[DFT-PBEsol] (001)-oriented monoclinic IrCo surface (space group C2/m, monoclinic), 4.3 Å film: N(E) within ~0.2 eV of E_F = 1.431 states/eV per atom, maximum local spin moment = 1.657 μ_B
[DFT (LDA)] (001)-oriented bcc K surface, 10.4 Å film (remark: doubtful: the k-mesh, or the interpolation on it, may be too coarse): N(E) within ~0.2 eV of E_F = 1.063 states/eV per atom
[r2SCAN+rVV10] monoclinic Ni3PtSi4 (space group Pm, monoclinic): N(E) within ~0.4 eV of E_F = 0.271 states/eV per atom
[DFT-PBEsol] Ir3Rh (space group C2/m), (010) surface, 4.1 Å film: work function φ = 4.86 eV